| Crystal | Space group | Theory | Result |
|---|---|---|---|
| ZrTi5AlSb2 | Amm2 | r2SCAN+SOC | near-Fermi-level density of states (DOS, window half-width ≈ 0.2 eV) 0.437 states/eV per atom |
| NiPt$_6$Fe | P4/mmm | WC | near-Fermi-level density of states (DOS, window half-width ≈ 0.2 eV) 1.119 states/eV per atom; maximum spin magnetic moment on a single atom 3.170 μ_B |